First-principles data

Q: What does DFT-r2SCAN give for Ru5Rh3 in Pmm2?
A: The mean Bader basin volume V_Bader of Ru is 13.4 Å^3 and the mean Bader basin volume V_Bader of Rh is 13.8 Å^3.

Task: estimate the DFT-r2SCAN result for La2MgPd3Ga4 in P-4m2.
Answer: mean Bader basin volume V_Bader of La 22.6 Å^3, mean Bader basin volume V_Bader of Mg 6.9 Å^3, mean Bader basin volume V_Bader of Pd 23.8 Å^3 and mean Bader basin volume V_Bader of Ga 19.8 Å^3

Q: What does DFT-r2SCAN give for antifluorite diberyllium boride in Fm-3m?
A: The mean Bader basin volume V_Bader of Be is 1.9 Å^3 and the mean Bader basin volume V_Bader of B is 20.0 Å^3.

Task: estimate the DFT-r2SCAN result for Ta3Nb6Rh in P21/m.
Answer: mean Bader basin volume V_Bader of Ta 18.4 Å^3, mean Bader basin volume V_Bader of Nb 16.7 Å^3 and mean Bader basin volume V_Bader of Rh 20.3 Å^3

Task: estimate the r²SCAN+U result for AgCuO2 in C2.
Answer: mean Bader basin volume V_Bader of Ag 16.5 Å^3, mean Bader basin volume V_Bader of Cu 10.8 Å^3 and mean Bader basin volume V_Bader of O 11.4 Å^3

Q: What does DFT-r2SCAN give for tetragonal molybdenum nickel boride?
A: The mean Bader basin volume V_Bader of Mo is 12.2 Å^3, the mean Bader basin volume V_Bader of Ni is 10.4 Å^3 and the mean Bader basin volume V_Bader of B is 8.3 Å^3.

Task: estimate the DFT-r2SCAN result for Sr2RhIrSn4 in Amm2.
Answer: mean Bader basin volume V_Bader of Sr 19.5 Å^3, mean Bader basin volume V_Bader of Rh 23.4 Å^3, mean Bader basin volume V_Bader of Ir 26.5 Å^3 and mean Bader basin volume V_Bader of Sn 26.6 Å^3

Q: What does DFT-r2SCAN give for bixbyite scandia?
A: The mean Bader basin volume V_Bader of Sc is 8.6 Å^3 and the mean Bader basin volume V_Bader of O is 14.1 Å^3.

Task: estimate the DFT-r2SCAN result for Ba2Ir2GaSn3 in Cm.
Answer: mean Bader basin volume V_Bader of Ba 27.8 Å^3, mean Bader basin volume V_Bader of Ir 26.6 Å^3, mean Bader basin volume V_Bader of Ga 19.5 Å^3 and mean Bader basin volume V_Bader of Sn 26.6 Å^3

Q: What does DFT-r2SCAN give for Mg2MnNi3 in P63/mmc?
A: The mean Bader basin volume V_Bader of Mg is 5.8 Å^3, the mean Bader basin volume V_Bader of Mn is 15.3 Å^3 and the mean Bader basin volume V_Bader of Ni is 18.1 Å^3.

Q: What does r²SCAN+rVV10 give for C7H3N3O4 in Pbcn?
A: The mean Bader basin volume V_Bader of C is 9.6 Å^3, the mean Bader basin volume V_Bader of H is 5.2 Å^3, the mean Bader basin volume V_Bader of O is 15.3 Å^3 and the mean Bader basin volume V_Bader of N is 11.0 Å^3.

Q: What does DFT-r2SCAN give for Eu2Tc2O7 in Fd-3m?
A: The mean Bader basin volume V_Bader of Eu is 15.2 Å^3, the mean Bader basin volume V_Bader of Tc is 10.5 Å^3 and the mean Bader basin volume V_Bader of O is 12.5 Å^3.

Task: estimate the DFT-r2SCAN result for AgGa5Al6 in C2/m.
Answer: mean Bader basin volume V_Bader of Ag 20.0 Å^3, mean Bader basin volume V_Bader of Ga 18.6 Å^3 and mean Bader basin volume V_Bader of Al 14.2 Å^3

Q: What does DFT-r2SCAN give for Sc5Ge4 in C2/m?
A: The mean Bader basin volume V_Bader of Sc is 12.8 Å^3 and the mean Bader basin volume V_Bader of Ge is 28.3 Å^3.

Task: estimate the DFT-r2SCAN result for Ba6MgAg3 in P21/m.
Answer: mean Bader basin volume V_Bader of Ba 43.0 Å^3, mean Bader basin volume V_Bader of Mg 49.4 Å^3 and mean Bader basin volume V_Bader of Ag 48.4 Å^3

Q: What does r²SCAN+U give for CeInCl4 in C2/c?
A: The mean Bader basin volume V_Bader of Ce is 20.3 Å^3, the mean Bader basin volume V_Bader of In is 36.2 Å^3 and the mean Bader basin volume V_Bader of Cl is 34.6 Å^3.